crystal & symmetry & system & method & substitution energy [eV] \\
\hline
tetragonal HfNb2Mo & No. 123 & vanadium substituting for Nb, sublattice concentration 1/16 & r2SCAN+rVV10 & 0.26 \\